{"formula": "GaSb", "sg": "F-43m", "case": "in compression along [111], other stresses relaxed", "xc": "r2SCAN meta-GGA", "remark": "past the first instability in r2SCAN", "distance between the Ga-Sb neighbours that the load stretches most (at 16% compressive strain) [Å]": 2.658, "distance between the Ga-Sb neighbours that the load stretches most (at 18% compressive strain) [Å]": 2.665, "distance between the Ga-Sb neighbours that the load stretches most (at 20% compressive strain) [Å]": 2.680}